Computed values

| Formula | Space group | Case | Theory | Nearest-neighbor Nb-Sb distance (charge state 0) [Å] | off-centre displacement of the Nb atom at charge 0 [Å] |
|---|---|---|---|---|---|
| ordered Ga$_{0.5}$Al$_{0.5}$Sb | P$\bar{4}$m2, No. 115 | niobium incorporated on the gallium sublattice (Nb$_{\mathrm{Ga}}$), ordered alloy | DD-RSH-CAM | 2.72 | 0.04 |